Simulation summary

Q: What does HSE06 give for a neutral Rh vacancy in CaRh3Sn2 (P6mm) (36-atom cell)?
A: The density of states within about 0.4 eV of the Fermi level is 0.355 states/eV per atom.

Q: What does OFR2 give for orthorhombic Sc5SbBi4 (Immm)?
A: The density of states within about 0.4 eV of the Fermi level is 0.196 states/eV per atom.

Q: What does r2SCAN+D3(BJ)-ATM give for the (10-10) face of trigonal Ba7Sr4Ca (P-3m1) (11.7 Å film) (remark: doubtful: it includes the strain energy of another functional's geometry)?
A: The surface energy is 0.45 J/m².

Q: What does HISS give for cubic Ta3In (Pm-3n)?
A: The density of states within about 0.4 eV of the Fermi level is 0.994 states/eV per atom.

Task: estimate the PBEsol result for a slab cut parallel to the (110) plane of Ti2TaMo3 (about 9 Å thick, with W for the outermost Ti).
Answer: mean distance to the nearest neighbour 2.637 Å, height between the outermost atoms 6.683 Å and distance from a replaced site to the nearest atom of the rest of the film 2.583 Å

Task: estimate the r2SCAN result for the point defect V_C× (site 2 of 2) in tetragonal Si5C3 (I-42m) (40-atom cell, C-rich).
Answer: defect formation energy 0.02 eV

Q: What does LDA give for monoclinic TiWSi4 (C2/m)?
A: The theoretical band gap is 0.00 eV.

Q: What does v2-sregTM give for the (10-11) face of hexagonal HfMn6Sn6 (P6/mmm) (12.2 Å film)?
A: The density of states within about 0.2 eV of the Fermi level is 0.505 states/eV per atom, the spin polarisation near the Fermi level is -1.57 % and the largest spin moment on one atom is 3.046 μB.

Q: What does HSE06 give for the point defect V_Al× (site 3 of 4) in trigonal ScInAl2N4 (P3m1) (48-atom cell)?
A: The theoretical gap between filled and empty levels is 0.569 eV, the net spin moment of the cell is 3 μB and the largest spin moment on one atom is 0.633 μB.

Task: estimate the PBEsol result for Sr2AlGeP (P21/m).
Answer: shear modulus (Hill average) 21.29 GPa, Young's modulus (Hill average) 53.12 GPa, Poisson's ratio (Hill average) 0.248, longitudinal speed of sound in a polycrystal 4.158 km/s and transverse speed of sound in a polycrystal 2.408 km/s

Task: estimate the HSE12 result for the (010) face of monoclinic Ga2AlAsSe3 (Cm) (5.8 Å film) (remark: doubtful: the cell's symmetry or starting geometry may have kept it from a lower structure).
Answer: ionization potential 5.77 eV

Q: What does PET-OMAD-S (machine-learned potential) give for the point defect Zn_Mg in tetragonal SrMg2AuGa (I4mm) (1 in 10)?
A: The substitution energy is 0.14 eV.

Task: estimate the LDA result for the point defect V_Pb× in triclinic PbSnSe2 (P-1) (32-atom cell, from the pure elements) (remark: doubtful).
Answer: defect formation energy 1.17 eV

Q: What does PBEsol give for the point defect Ge_S in chalcopyrite copper gallium sulfide (I-42d) (1 in 16)?
A: The substitution energy is 2.51 eV.

Q: What does r2SCAN give for monoclinic Zr4Pt2NiPd (Pm)?
A: The density is 10.32 g/cm³, the mean distance to the nearest neighbour is 2.739 Å, the lattice constant a is 5.393 Å, the lattice constant b is 4.305 Å, the lattice constant c is 6.377 Å and the β of the conventional cell is 90.04 °.

Q: What does LDA give for B11 TiAg (P4/nmm)?
A: The density of states within about 0.4 eV of the Fermi level is 0.601 states/eV per atom.

Q: What does HSE06 give for Cr3Al4 (I4/mmm)?
A: The density of states within about 0.4 eV of the Fermi level is 0.266 states/eV per atom, the spin polarisation near the Fermi level is -21.90 % and the largest spin moment on one atom is 2.477 μB.

Q: What does SevenNet-0 (machine-learned potential) give for Zn substituting for Ga (site 5 of 6) in Ga6NP3As2 (Pm) (1 in 12)?
A: The substitution energy is 0.03 eV.

Task: estimate the PBEsol result for the point defect Cr_Ca (10-fold site) in orthorhombic Ca3SiO (Imma) (16.7% Cr).
Answer: theoretical gap between filled and empty levels 0.000 eV

Task: estimate the SevenNet-0 (machine-learned potential) result for tetragonal CaCu2Zn2 (I4/mmm).
Answer: bulk modulus 61 GPa

Q: What does AM05 give for the point defect V_Sn× in hexagonal Zr4GaSnN2 (P-6m2) (32-atom cell)?
A: The density of states within about 0.4 eV of the Fermi level is 0.466 states/eV per atom.

Q: What does HSE03 give for the point defect V_Cd× (site 2 of 2) in orthorhombic MgCd2Hg2S5 (Imm2) (30-atom cell) (remark: doubtful: the moment doesn't fit the electron count, so bands are partly filled on this k-mesh)?
A: The theoretical widest gap near the Fermi level is 1.339 eV, the theoretical gap between filled and empty levels is 0.000 eV, the net spin moment of the cell is 1 μB and the largest spin moment on one atom is 0.257 μB.

Q: What does r2SCAN give for the (010) surface of Cd4ZnSeTe4 (Cm) (6.7 Å film)?
A: The electron affinity is 3.63 eV.

Task: estimate the rVV10 result for the point defect Ga_In in cubic UIn3 (Pm-3m) (1 in 24) (remark: doubtful: the result may have an error that comes from the set-up or the analysis).
Answer: largest spin moment on one atom 2.358 μB